r2SCAN gives CaAuSb (space group #186) a calculated band gap of 0.00 eV.
r²SCAN+rVV10 gives Zn(NH3)2Se4 (space group #4) a formation energy of -0.38 eV per atom.
r2SCAN predicts that Ti3Fe2Ag (space group P4/mmm) has a field gradient Vzz (Fe) of 0.31 ×10²¹ V/m², a field gradient's asymmetry (Fe) of 0.00, a field gradient Vzz (Ag) of -3.97 ×10²¹ V/m² and a field gradient's asymmetry (Ag) of 0.00.
r²SCAN+rVV10 predicts that Tl3U3ZrS8 (space group #166) has a mean Bader basin volume (Tl) of 30.4 Å³, a mean Bader basin volume (U) of 20.8 Å³, a mean Bader basin volume (Zr) of 13.3 Å³ and a mean Bader basin volume (S) of 29.0 Å³.